{"compound": "melt-quenched amorphous InGaZnO4 (quench rate 3 K/ps)", "system": "O atom (neighbours Ga at 1.83 Å (which has 4 O), Zn at 1.89 Å (4 O), Ga at 2.00 Å (4 O), In at 2.65 Å (6 O); 2.06 Å from the defect) at an O vacancy (charge +2; the missing O was bonded to 2 Ga and 1 Zn; nearest metals Ga at 1.9 Å, Zn at 1.9 Å, Ga at 2.0 Å, Zn at 3.2 Å and Zn at 3.3 Å), 1 eV broadening, energy scale calibrated to ZnO's measured peak", "method": "r2SCAN with half a core hole", "remark": "such values missed their lab check; a learned potential made the glass", "photon energy at which the O K-edge absorption cross section first reaches 0.25 Mb [eV]": 532.55, "centroid energy of the O K-edge absorption spectrum between 528 and 548 eV [eV]": 538.91, "oxygen K-edge absorption peak energy (1st of 2 peaks) [eV]": 535.0, "O K-edge absorption peak energy (2nd of 2 peaks) [eV]": 543.6}